First-principles data

(110) Tl2ReCl2Br4 surface (C2/m, monoclinic), 5.7 Å film / HSE06 (remark: not the ground state) / largest spin moment on one atom: 2.107 μB
Hf3Ti2Se9Te (P3m1, trigonal) / SCAN+rVV10 / density of states within about 0.4 eV of the Fermi level: 0.213 states/eV per atom
VCo4Ni (C2/m, monoclinic) / SevenNet-0 (machine-learned potential) / bulk modulus: 163 GPa
BCTSe (BaCu2SnSe4) (Ama2, orthorhombic), vanadium at the tin position, 1 in 4 / r²SCAN / net spin moment of the cell: 1 μB / largest spin moment on one atom: 1.485 μB
L12 Ni3Sn (Pm-3m), Ta substituting for Sn, 1 in 8 / MS-B86bl (remark: doubtful: it includes the strain energy of another functional's geometry) / substitution energy: -0.77 eV
Li2MnBr5 (Cm, monoclinic), Co_Mn, 1 in 4 / HSE12 / computed gap between filled and empty levels: 1.491 eV / net spin moment of the cell: 2 μB / largest spin moment on one atom: 4.070 μB
Mo4SSe4Te3 (Cm, monoclinic), Mo_Te (q = 0) (site 1 of 3), 24-atom cell / r²SCAN / net spin moment of the cell: 2 μB / largest spin moment on one atom: 1.563 μB
(001) K2MgH4 surface (I4/mmm, tetragonal), 20.1 Å film / HSEsol / computed smallest direct gap: 3.500 eV
CrAl (Fd-3m, cubic), Fe_Cr, 1 in 16 / DSH (remark: doubtful: the moment doesn't fit the electron count, so bands are partly filled on this k-mesh) / computed gap between filled and empty levels: 0.000 eV / net spin moment of the cell: 5.752 μB / largest spin moment on one atom: 3.893 μB
(100) ordered Cd0.8Hg0.2O surface (C2/m, monoclinic), 9.6 Å film / LDA / computed band gap: 0.00 eV
ordered Ga0.75Al0.25Sb (C2221, orthorhombic), V_Ga (q = 0) (site 2 of 2), 32-atom cell, from the pure elements / r2SCAN+D3(BJ)-ATM (remark: doubtful) / formation energy: 2.77 eV
PtTeSe4 (P-1) / r2SCAN+rVV10 / shear modulus (Hill average): 16.50 GPa / Young's modulus (Hill average): 42.84 GPa / Poisson's ratio (Hill average): 0.298
IrPtGe2 (P21/m), (001) surface, 12.4 Å film / r2SCAN+SOC / work function: 4.57 eV
Na3Ba3AsSb2 (P-62m) / PET-OMat-S (machine-learned potential) / elastic constant C44: 20.30 GPa / Poisson's ratio (Hill average): 0.235 / longitudinal speed of sound in a polycrystal: 3.417 km/s / transverse speed of sound in a polycrystal: 2.012 km/s / elastic Debye temperature: 203.7 K
Ir3Ni5Si8 (Cm, monoclinic), V_Si (q = 0) (site 5 of 6), 32-atom cell, from the pure elements / HSE06 (remark: doubtful: it includes the strain energy of another functional's geometry) / formation energy: 3.01 eV
(110) Sr4GaBi surface (C2/c, monoclinic), 15.1 Å film / HSE06 (remark: doubtful: a label or description may not fit the structure that was computed) / work function: 2.48 eV
thortveitite-type indium germanate (C2/m, monoclinic), B_Ge, 1 in 6 / r²SCAN / substitution energy: 0.92 eV
VRu2Ga (Fm-3m, cubic), Ga_V (q = 0), 32-atom cell / HSEsol / density of states within about 0.4 eV of the Fermi level: 0.245 states/eV per atom
Ta2Nb (P-3m1, trigonal) / PBEsol+DMFT / largest lasting moment of a d shell in the paramagnet: 0.134 μB / largest instantaneous moment of a d shell: 1.729 μB / mass enhancement of the quasiparticles: 1.038
antiperovskite Sc3InN (Pm-3m, cubic) / r2SCAN+rVV10 / density of states within about 0.4 eV of the Fermi level: 0.455 states/eV per atom
Sr2BiI, (11-20) film, about 10 Å thick (on the ordered crystal's own axes), with As for the outermost Bi / HSE06 / electron affinity: 2.15 eV
Ru2Co (P-6m2), (11-20) surface, 7.9 Å film / HSE06 / density of states within about 0.2 eV of the Fermi level: 0.524 states/eV per atom / spin polarisation near the Fermi level: 4.14 % / largest spin moment on one atom: 2.238 μB
PdIn (Pm-3m, cubic), Ru_Pd, 1 in 16 / LDA / density of states within about 0.4 eV of the Fermi level: 0.364 states/eV per atom
SrSnTeO6 (P312), (11-20) surface, 8.0 Å film / HISS+SOC / computed smallest direct gap: 4.297 eV